Formula	Symmetry	Case	Method	Remark	Result	experiment
AlIn3NSb3	P3m1	-	rev-vdW-DF2	doubtful: it includes the strain energy of another functional's geometry	E_f 0.1 eV per atom	-
Mg2PbCl6	P-31m	-	HSE06	-	lattice parameter a 6.495 Å; lattice parameter c 6.253 Å; calculated density 3.405 g/cm3; ⟨d_NN⟩ 2.551 Å; shortest Mg–neighbor distance in the first coordination shell 2.504 Å; distance from Mg to its farthest first-shell neighbor 2.504 Å	-
C12H8AuN5O3	C2	-0.75% biaxial strain in the (001) plane	r2SCANh	-	theoretical E_gap 2.2 eV	-
C6H6N2O4S	Cc	+0.75% shear strain between [001] and [010]	HSE06+D3	-	theoretical E_gap 3.9 eV	-
AlAgPdHf	P-42m	-	r²SCAN	-	E_f -0.5 eV per atom	-
InNi4	Imma	-	PET-OMat-S (machine-learned potential)	-	atomic volume 13 A^3/atom	-
Pt3O8	R-3	-1% biaxial strain in the (0001) plane	PBEsol	-	theoretical E_gap 0.0 eV	-
Sn4PtNiFe2Ta4	I-4	-	AM05	-	m_h* (harmonic average over directions) 1.139 m_e	-
Sn2ZrHf2Se10	P-3m1	+1% biaxial strain in the (0001) plane	EV93	-	theoretical E_gap 0.8 eV	-
Tl4CdHgSi2Se8	P-42m	on the lattice of Tl4CdHgSi2Te8	vdW-DF-cx	-	theoretical minimum vertical band gap 1.032 eV	-
NiCoTi2Ge2	Pmc2_1	-	r2SCAN+rVV10	-	density of states within about 0.4 eV of the Fermi energy 0.672 states/eV per atom	-
NbKO3	Pm-3m	at 16 GPa	WC	-	effective mass of electrons 0.36 m_e	-
SrHgIn3	I4mm	-	LDA	-	density of states within about 0.2 eV of the Fermi energy 0.274 states/eV per atom	-
Ga2CaSr2As4	C2/m	-3.6% biaxial strain in the (001) plane	HSE06	-	theoretical E_gap 0.4 eV	-
cubic VSrO3	-	-	rMS-RPBEl	-	density of states within about 0.2 eV of the Fermi energy 0.344 states/eV per atom	-
Mg3Cu4In	I4/mmm	-	PBEsol	-	B_0 85 GPa	-
AlIrLu	P-62m	-	r²SCAN	-	atomic volume 18 A^3/atom	-
ordered TiTe0.5Se0.5	P-6m2	-	HSE06	doubtful: it includes the strain energy of another functional's geometry	E_f -0.9 eV per atom	-
TlGeSbBr6	P312	-	SCAN+rVV10	-	E_f -0.8 eV per atom	-
ordered W1.5Mo1.5Pt	P-4m2	+2.4% biaxial strain in the (001) plane	r²SCAN	-	density of states within about 0.2 eV of the Fermi energy 0.805 states/eV per atom; strain energy 16.32 meV atom⁻¹; ⟨σ_∥⟩ (tension positive) 6.702 GPa	-
InAg4Pt	P-6m2	-	MACE-MPA-0 (machine-learned potential)	-	atomic volume 18 A^3/atom	-
Co3Pu	R-3m	-	PBEsol	doubtful	calculated density 13.11 g/cm3; ⟨d_NN⟩ 2.499 Å; lattice parameter a 4.809 Å; lattice parameter c 23.96 Å; average Co-site bond length (first coordination sphere) 2.416 Å	a = 5.003, c = 24.42 Å (PuNi3 type)
Cd4SSe2Te	Pmm2	at 2 GPa	PBE0@PBE	-	theoretical E_gap 1.9 eV	-
Ga2ZnRh2La3	Imm2	-	HSE12s	-	theoretical E_gap 0.0 eV	-